DFT results

Formula & Case & Method & Remark & Result \\
\hline
gas-phase dissociative ionization e⁻ + Ge(NMe2)2 → Ge(NMe2) + NMe2⁺ (rearranged) + 2 e⁻ & - & r²SCAN-D4//ωB97X-D3(BJ) & not checked against measurements & thermochemical threshold energy at 0 K 8.68 eV \\
a bilayer of GaSe-type Ga2SeTe (Te-Ga-Ga-Se from the bottom) on ZrSe2 in AbC BaaB stacking & sites lettered from the bottom, anions in capitals, strained to a common lattice & rev-vdW-DF2 & not checked against measurements; rough, as the gap is nearly or fully closed; sensitive to the choice of valence shells & energy relative to AbC AccA stacking 23.61 meV per unit cell; interlayer spacing between the facing atomic planes 3.309 Å \\
clean silicon (100) surface with p(2×2) dimer buckling & band of the torsion of CH3 bonded to N (mixed with the motion of the slab's own bonds; 3 modes per cell) at the reacting site after the step HfCp(NMe2)3 → Hf(C5H5)(NMe2)2* + NMe2*, cell area 1.2 nm² & PBEsol & the product may have lower forms; less sure, as it couples to atoms that were held & harmonic wavenumber (intensity-weighted mean) 345 cm-1 \\
sublimation 1/2 Zr2(C12H22N2Si2)2(NMe2)4(s) → ZrC16H34N4Si2(g) & molecular solid, C2/c, 2 f.u. per primitive cell & PBE0-D4//rev-vdW-DF2 & the same calculation in rev-vdW-DF2 missed its lab check on differences between like compounds & static sublimation energy (no vibrations) 154.4 kJ/mol; sublimation enthalpy at 298 K (estimated as the static energy minus 2RT) 149.5 kJ/mol \\
a-InGaZnO (In:Ga:Zn = 4:1:1) & O atom (bonded to 3 In and 1 Ga; 3.12 Å from the defect) at an O vacancy (charge +2; the missing O was bonded to 3 In; nearest metals In at 2.3 Å, In at 2.5 Å, In at 2.8 Å, In at 3.0 Å and In at 3.1 Å) & r2SCAN & such values missed their lab check; a learned potential made the glass & quadrupole coupling C_Q of ¹⁷O -2.15 MHz; field-gradient asymmetry η 0.85 \\
a shorted capacitor of polar (Pca21) HfO2 (001) between Ti-ended TiN(111) electrodes & 8 cation planes thick, rock-salt TiN strained to fit the film, abrupt single-domain model, polarization counted from cubic fluorite, with 1/2 F added for each outermost cation at its top interface, polarized toward the top interface & RPBE on r²SCAN+rVV10 geometries & not checked against measurements & out-of-plane electric field in the film (negative if it opposes the polarization) -1.4 MV/cm \\
aqueous oxidation of the Si-H bond of Si-H at a corner of a ten-atom cage cut from silicon and capped with H, as on a (111) face (a cluster model of silicon) by H2SO5 & 3 extra explicit H2O, preassociated etchant at 1 mol/L, concerted oxidation & ωB97M-V/SMD//B3LYP-D4 & this method missed its lab check; B3LYP-D4 and ωB97M-V disagree, so the saddle may be misplaced; probably too high, as this functional overestimates saddles with a long O-O bond & Gibbs energy barrier at 25 °C (largest rise from the reactants or any minimum reached first) 136.8 kJ/mol; log10 of the Eyring rate per bond in s⁻¹ (25 °C, 1 mol/L of preassociated etchant) -11.2 \\
monoclinic HfO2 & complex formed by an O-site vacancy and substitutional Sc on the Hf site, charge +2, spin 1/2, on the O site with 3 Hf at a mean 2.08 Å, about C1 symmetry, nucleus: O with 1 Sc at 2.17 Å and 2 Hf at 2.19 to 2.31 Å, with the most spin & HSE06 & - & isotropic ¹⁷O hyperfine coupling a -45.2 MHz; axial ¹⁷O hyperfine coupling b (A∥ = a + 2b) -117 MHz; quadrupole coupling eQVzz/h of ¹⁷O -13.2 MHz; field-gradient asymmetry η 0.14; net spin on the atom (in its Voronoi cell) 0.772 electrons; net s spin on the atom (in its PAW sphere) 0.011 electrons \\
H3O⁺-assisted cleavage of the Hf–N bond in Hf(OH)3-NH2 (a model cluster for the oxidized hafnium nitride surface) by HF in water & route starting with metal binding of the new group, in 1 M pre-associated etchant with 3 extra explicit solvent waters & PBE0-D3(BJ)/SMD//B3LYP-D4 & this method missed its lab check; the change with temperature is unreliable; the metal has fewer neighbors than in many solids, so may react far more easily than its film; the metal may hold too few waters; ωB97M-V's barriers on metals are below measured ones & log10 of the Eyring rate per bond in s⁻¹ (80 °C, 1 mol/L of preassociated etchant) 6.1 \\
a-InGaZnO (In:Ga:Zn = 3:1:1) & Ga atom (bonded to 4 O at 1.82 to 1.89 Å), quenched structure 7, no defects & LAK on r²SCAN geometries & such values missed their lab check; a learned potential made the glass; the sign means little, as η is near 1 & quadrupole coupling C_Q of ⁷¹Ga -13.9 MHz \\
bare (111)-oriented rhodium surface & Si atom (in a molecule with no bond to the surface; bonded to 3 H and N) of intact adsorbed SiH3(NiPr2), areal coverage of 1.01 per square nanometer & PBEsol ΔSCF on r²SCAN+rVV10 geometries & not checked against measurements; at best metastable, as a reacted form is lower; the hole is probably overscreened in this small cell; a charge-transfer final state, so the main line may lie higher & core-level Si 2p3/2 binding-energy shift (relative to Si bonded to 3 H and N in gaseous SiH3(NiPr2), after adding the adsorbate-free surface's work function) -0.24 eV \\
reaction Co(EtCp)2(g) + 4 chd(g) → Co(s) + 19/3 C6H6(g) + 6 H2(g) & chd: 1,3-cyclohexadiene & optB88-vdW//rev-vdW-DF2 & this method missed its lab check, putting depositions too far uphill & electronic reaction energy -0.74 eV; reaction free energy with each gas at 1 bar (200 °C) -6.05 eV; reaction free energy with each gas at 1 bar (300 °C) -6.90 eV; reaction free energy with each gas at 1 bar (400 °C) -7.77 eV \\